Calculated properties

Q: What does DFT-r2SCAN give for RhPd7Pt4 (space group P-3m1, No. 164)?
A: The rhodium 4d occupation number per atom is 8.1, the normalized first moment of the occupied Rh 4d projected density of states about EF is -2.67 eV, the palladium 4d occupation number per atom is 9.2, the normalized first moment of the occupied Pd 4d projected density of states about EF is -2.71 eV, the platinum 5d occupation number per atom is 8.9 and the normalized first moment of the occupied Pt 5d projected density of states about EF is -3.25 eV.

Q: What does DFT-r2SCAN give for Sc2FeCu (space group P4/mmm, No. 123)?
A: The scandium 3d occupation number per atom is 2.0, the normalized first moment of the occupied Sc 3d projected density of states about EF is -1.68 eV, the iron 3d occupation number per atom is 6.8, the normalized first moment of the occupied Fe 3d projected density of states about EF is -2.01 eV, the copper 3d occupation number per atom is 9.7 and the normalized first moment of the occupied Cu 3d projected density of states about EF is -3.34 eV.

Q: What does r2SCAN+rVV10 give for RhAuBi6 (space group R-3, No. 148)?
A: The rhodium 4d occupation number per atom is 8.5, the normalized first moment of the occupied Rh 4d projected density of states about EF is -2.48 eV, the gold 5d occupation number per atom is 9.6, the normalized first moment of the occupied Au 5d projected density of states about EF is -4.91 eV, the bismuth 6s occupation number per atom is 1.9 and the normalized first moment of the occupied Bi 6s projected density of states about EF is -10.91 eV.

Task: estimate the r2SCAN+U result for KSn2MoF8 (space group P-1, No. 2).
Answer: potassium 3p occupation number per atom 6.0, occupied K 3p band center relative to the valence band maximum -12.23 eV, tin 5s occupation number per atom 1.7, occupied Sn 5s band center relative to the valence band maximum -3.78 eV, tin 5p occupation number per atom 0.9 and occupied Sn 5p band center relative to the valence band maximum -4.05 eV

Q: What does r2SCAN+rVV10 give for K2VTe3 (space group P-1)?
A: The tellurium 5p occupation number per atom is 4.7 and the occupied Te 5p band center relative to the valence band maximum is -1.86 eV.

Task: estimate the DFT-r2SCAN result for MgHfN2 (space group I41/amd, No. 141).
Answer: hafnium 5d occupation number per atom 2.1, occupied Hf 5d band center relative to the valence band maximum -3.44 eV, nitrogen 2p occupation number per atom 4.5 and occupied N 2p band center relative to the valence band maximum -2.62 eV

Task: estimate the DFT-r2SCAN result for TaMoGa (space group I4mm).
Answer: tantalum 5d occupation number per atom 3.9, normalized first moment of the occupied Ta 5d projected density of states about EF -2.39 eV, molybdenum 4d occupation number per atom 5.4, normalized first moment of the occupied Mo 4d projected density of states about EF -2.17 eV, gallium 4s occupation number per atom 1.1 and normalized first moment of the occupied Ga 4s projected density of states about EF -7.30 eV

Q: What does r2SCAN+rVV10 give for Ba2Bi2O2Se3 (space group C2/m)?
A: The barium 5p occupation number per atom is 5.9, the occupied Ba 5p band center relative to the valence band maximum is -11.81 eV, the bismuth 6s occupation number per atom is 1.8, the occupied Bi 6s band center relative to the valence band maximum is -9.63 eV, the bismuth 6p occupation number per atom is 1.9 and the occupied Bi 6p band center relative to the valence band maximum is -3.42 eV.

Task: estimate the r2SCAN+rVV10 result for MgIn4SnSe8 (space group R3m, No. 160).
Answer: indium 5s occupation number per atom 1.0, normalized first moment of the occupied In 5s projected density of states about EF -6.96 eV, indium 5p occupation number per atom 1.6, tin 5s occupation number per atom 1.8, normalized first moment of the occupied Sn 5s projected density of states about EF -5.76 eV and tin 5p occupation number per atom 1.8

Task: estimate the DFT-r2SCAN result for Sr2Co2P2N (space group C2/m, No. 12).
Answer: cobalt 3d occupation number per atom 7.7, normalized first moment of the occupied Co 3d projected density of states about EF -2.72 eV, phosphorus 3p occupation number per atom 4.2, normalized first moment of the occupied P 3p projected density of states about EF -3.58 eV, nitrogen 2p occupation number per atom 4.4 and normalized first moment of the occupied N 2p projected density of states about EF -4.40 eV

Q: What does DFT-r2SCAN give for BaSr2Ca (space group Fm-3m, No. 225)?
A: The barium 5p occupation number per atom is 6.0 and the normalized first moment of the occupied Ba 5p projected density of states about EF is -14.62 eV.

Q: What does DFT-r2SCAN give for MgFe2NiC (space group P4/mmm)?
A: The iron 3d occupation number per atom is 6.7, the normalized first moment of the occupied Fe 3d projected density of states about EF is -2.61 eV, the nickel 3d occupation number per atom is 8.8, the normalized first moment of the occupied Ni 3d projected density of states about EF is -2.03 eV, the carbon 2p occupation number per atom is 3.7 and the normalized first moment of the occupied C 2p projected density of states about EF is -5.18 eV.